First-principles data

Ti(CH3NCH2)(N(CH3)2) adsorbed at the Si/Ti-terminated (0001) face of Ti5Si3 | rev-vdW-DF2 (remark: the program warned about an electronic state) | smallest bond length between Ti of the adsorbate and Si of the surface: 2.48 angstrom | shortest bond between an Ti atom of the adsorbate and an Ti atom of the surface: 2.70 angstrom | smallest bond length between C of the adsorbate and Ti of the surface: 2.28 angstrom | smallest bond length between H of the adsorbate and Ti of the surface: 2.11 angstrom | smallest bond length between N of the adsorbate and Ti of the surface: 2.13 angstrom | longest titanium-nitrogen bond length in the adsorbate: 2.12 angstrom